First-principles data

Formula, Theory, Minimum distance across the interface d_min [Å], Interface dipole [eV]
tetragonal MnGa(101) deposited on tetragonal MnO2(100), r²SCAN+rVV10, 1.97, -2.31
Cmcm HfGe2(021) on Ibam SiS2(110), r²SCAN+rVV10, 2.90, 0.33